Computed values

Within r2SCAN+rVV10, a tetragonal TaTe$_4$(100)/monoclinic HfO$_2$(11$\bar{1}$) stack is found to have a smallest cross-interface atomic separation of 3.12 Å and a dipole-induced potential shift at the interface of -0.573 eV. Within r2SCAN+rVV10, a hexagonal VP(10$\bar{1}$0)/hexagonal AlN(10$\bar{1}$0) stack is found to have a smallest cross-interface atomic separation of 1.78 Å and a dipole-induced potential shift at the interface of 1.08 eV. a hexagonal MnAs(10$\bar{1}$0)/rock-salt MgO(100) stack was studied in r2SCAN+rVV10, where its smallest cross-interface atomic separation equals 2.92 Å and its dipole-induced potential shift at the interface equals 0.425 eV. Within r2SCAN+rVV10, a hexagonal Ti(0001)/cubic CuI(111)B stack, lattice match 3 is found to have a smallest cross-interface atomic separation of 2.54 Å and a dipole-induced potential shift at the interface of -0.112 eV. a tetragonal CoPt(001)/rhombohedral Ca$_2$AsI(10$\bar{1}$1) stack was studied in r2SCAN+rVV10, where its smallest cross-interface atomic separation equals 2.46 Å and its dipole-induced potential shift at the interface equals 2.20 eV. a C15 YNi$_2$(100)/cubic LiCl(100) stack was studied in r2SCAN+rVV10, where its smallest cross-interface atomic separation equals 2.76 Å and its dipole-induced potential shift at the interface equals 0.819 eV. a bcc Ta(110)/hexagonal BN(0001) stack was studied in r2SCAN+rVV10, where its smallest cross-interface atomic separation equals 2.29 Å and its dipole-induced potential shift at the interface equals 1.53 eV. Within r2SCAN+rVV10, a fcc Al(100)/spinel ZnRh$_2$O$_4$(100) stack is found to have a smallest cross-interface atomic separation of 1.79 Å and a dipole-induced potential shift at the interface of -0.490 eV. Within r2SCAN+rVV10, P63/mmc PtSb(10-11) on Fd-3m C(111), fit 3 is found to have a smallest cross-interface atomic separation of 2.14 Å. Within r2SCAN+rVV10, I4/mcm Mo5Ge3(110) on R-3c GaF3(10-14) is found to have a smallest cross-interface atomic separation of 2.11 Å and a dipole-induced potential shift at the interface of -2.43 eV. Within r2SCAN+rVV10, P-421c Pd4Se(001) on F-43m BeS(100) is found to have a smallest cross-interface atomic separation of 2.27 Å and a dipole-induced potential shift at the interface of -0.442 eV. Fm-3m Pt(111) on Fm-3m CdO(100) was studied in r2SCAN+rVV10, where its smallest cross-interface atomic separation equals 2.23 Å and its dipole-induced potential shift at the interface equals 1.65 eV. Within r2SCAN+rVV10, a hexagonal Hf(10$\bar{1}$0)/trirutile ZnSb$_2$O$_6$(101) stack is found to have a smallest cross-interface atomic separation of 1.95 Å and a dipole-induced potential shift at the interface of -1.82 eV. a rock-salt LaBi(100)/trigonal BaMg$_2$Sb$_2$(10$\bar{1}$1) stack was studied in r2SCAN+rVV10, where its smallest cross-interface atomic separation equals 2.91 Å and its dipole-induced potential shift at the interface equals 0.333 eV. Fm-3m CoSi2(111) on P-3m1 CaMg2Bi2(0001) was studied in r2SCAN+rVV10, where its smallest cross-interface atomic separation equals 2.59 Å and its dipole-induced potential shift at the interface equals 1.55 eV. P4/nmm LaOCl(001) on Fd-3m Si(100) was studied in r2SCAN+rVV10, where its smallest cross-interface atomic separation equals 2.35 Å and its dipole-induced potential shift at the interface equals -0.815 eV.